DFT results

crystal & space group & case & method & result \\
\hline
In$_4$BN$_4$As & R3m, No. 160 & - & HSE06 hybrid DFT & density of states within about 0.2 eV of the Fermi level 0.099 states/eV per atom \\
Ca$_5$Tl$_4$Sn & P4/mmm, No. 123 & - & AM05 & density of states within about 0.2 eV of the Fermi level 0.522 states/eV per atom \\
Nb$_3$Cr$_2$ & P4/mmm, No. 123 & lattice fixed to that of W$_3$Cr$_2$ & DFT (PBEsol) & density of states within about 0.2 eV of the Fermi level 0.830 states/eV per atom \\
Mo$_2$V$_2$C$_3$ & R3m, No. 160 & at a pressure of 4 GPa & MS-PBEl & density of states within about 0.2 eV of the Fermi level 0.564 states/eV per atom \\
Ca2Pt2In & C2/c & +1.5% biaxial strain in the (100) plane & MS-PBEl & density of states within about 0.2 eV of the Fermi level 0.344 states/eV per atom \\
ScPtAgAl & F-43m & on the lattice of ScPtCuAl & HSE06 hybrid DFT & density of states within about 0.2 eV of the Fermi level 0.355 states/eV per atom; mean Fermi velocity 7.198 10⁵ m/s; shear modulus (Hill average) 48.71 GPa; Young's modulus (Hill average) 134.6 GPa; elastic constant C11 225.4 GPa; elastic constant C12 171.1 GPa \\
PdAu & R-3m & +1.5% biaxial strain in the (11-20) plane & DFT (PBEsol) & density of states within about 0.2 eV of the Fermi level 0.690 states/eV per atom; mean Fermi velocity 4.983 10⁵ m/s; energy relative to the unstrained cell 5.857 meV/atom; mean in-plane stress, positive in tension 3.917 GPa \\
ScPt2Hg & P4/mmm & - & vdW-DF3-opt2 & density of states within about 0.2 eV of the Fermi level 0.505 states/eV per atom; mean Fermi velocity 4.951 10⁵ m/s \\
TiMo$_5$ & Cmmm, No. 65 & - & HSE06 hybrid DFT & density of states within about 0.2 eV of the Fermi level 0.375 states/eV per atom; shear modulus (Hill average) 120.2 GPa; Young's modulus (Hill average) 312.2 GPa; Poisson's ratio (Hill average) 0.299; longitudinal speed of sound in a polycrystal 6.642 km/s; transverse speed of sound in a polycrystal 3.558 km/s \\
NbNi & Pmma & +2.4% uniaxial strain along [001], other dimensions held & DFT (PBEsol) & density of states within about 0.2 eV of the Fermi level 1.081 states/eV per atom; mean Fermi velocity 2.974 10⁵ m/s; energy relative to the unstrained cell 6.522 meV/atom; uniaxial stress, positive in tension 6.754 GPa \\
Ag$_8$Cu & P-3m1, No. 164 & - & HSE06 hybrid DFT & density of states within about 0.2 eV of the Fermi level 0.228 states/eV per atom \\
Ta$_2$Cr$_3$Ru & R-3m, No. 166 & - & DFT (PBEsol) & density of states within about 0.2 eV of the Fermi level 1.441 states/eV per atom \\